defect chalcopyrite HgGa2Se4 (space group I-4), +1.5% uniaxial strain along [001], other dimensions held
functional: DFT (PBEsol)
mean nearest-neighbour (NN) spacing: 2.464 Å
shortest Ga–neighbor distance in the first coordination shell: 2.430 Å
largest Ga–ligand distance in the first coordination shell: 2.436 Å

Rb$_{4}$YCoO$_{5}$ (space group Cmcm, #63)
functional: PBE+U
a: 11.27 Å
lattice parameter b: 7.090 Å
unit-cell edge length c: 11.19 Å

CdZn$_{3}$O$_{4}$ (space group Pm, #6), under biaxial strain of -3% in the (001) plane
functional: BLYP
volume per atom: 13.4 Å³ per atom

Cd$_{3}$ZnS$_{4}$ (space group P$\bar{4}$3m, #215), under biaxial strain of +1% in the (001) plane
functional: DFT (PBEsol)
density ρ: 4.722 g/cm3
mean nearest-neighbour (NN) spacing: 2.411 Å
shortest Zn–neighbor distance in the first coordination shell: 2.345 Å
largest Zn–ligand distance in the first coordination shell: 2.345 Å
perpendicular strain ε$_{⊥}$ along the (001) normal: -1.428 %

RuFeSe$_{4}$ (space group P2/m, #10)
functional: PBEsol+U
m$_{h}$* (harmonic average over directions): 0.458 mₑ

Sn$_{2}$SeTe (space group P4/mmm, #123)
functional: MACE-MPA-0 (machine-learned potential)
softest optical mode frequency at q = 0 (negative if unstable): -69.64 cm-1

Ru (space group Im-3m)
functional: revPBE
calculated E$_{g}$: 0.00 eV
observed: Ru (phase not stated): band gap = 0 eV (a metal, no gap)

GeSi$_{7}$ (space group R3, #146), -1.5% biaxial strain in (0001), no Poisson relaxation
functional: DFT (PBE)
remark: doubtful
density of states within about 0.2 eV of the Fermi energy: 0.117 states/eV per atom

AlBNP (space group P3m1), at 5 GPa
functional: PET-OMAD-S+D3(BJ) (machine-learned potential)
softest optical mode frequency at q = 0 (negative if unstable): 160.0 cm-1

ScAlO$_{3}$ (scandium aluminate) (space group R3, #146)
functional: DFT (PBEsol)
remark: doubtful: the k-points may have missed a band edge, or a crossing of bands
m$_{e}$*: 4.79 mₑ

Pb$_{3}$Sn$_{3}$STe$_{5}$ (space group Pmmm, #47), +0.75% uniaxial strain parallel to [001]
functional: DFT (PBE)
ΔE vs. the undeformed cell: 0.290 meV per atom
σ (uniaxial, tension positive): 0.369 GPa

PbZnSeTe (space group R3m, #160)
functional: DFT (PBEsol)
m$_{h}$* (harmonic average over directions): 0.507 mₑ

Hg$_{3}$SeTe$_{2}$ (space group P3m1, #156), in the unit cell of Cd$_{3}$SeTe$_{2}$
functional: Stillinger-Weber (force field)
isotropic shear modulus μ (Hill approximation): 15.51 GPa
E$_{Hill}$: 41.74 GPa
C11: 67.85 GPa
C12: 35.05 GPa
C13: 32.26 GPa
C33: 70.19 GPa

BiRuO$_{3}$ (space group R3c, #161), at a pressure of 5 GPa
functional: CHGNet 0.3.0 (machine-learned potential)
bulk modulus: 187 GPa

Mn2PdZn (space group P4/mmm), -0.5% biaxial strain in the (001) plane
functional: PET-OMat-S (machine-learned potential)
volume per atom: 14.6 Å³ per atom

Li4SnH4 (space group I4/m), on the lattice of Li4VH4
functional: DFT (PBEsol)
remark: doubtful
mean nearest-neighbour (NN) spacing: 1.886 Å